Computed values

At the DFT (r2SCAN) level, an In atom (bonded to 5 O at 2.06 to 2.29 Å) in amorphous InGaZnO4 of low density (5.24 g/cm³) (defect-free, quenched sample 3) (remark: such values missed their lab check, which had only other elements; a learned potential made the glass) shows a QCC C_Q for In-115 of -278 MHz and an asymmetry parameter η of the electric field gradient tensor of 0.89.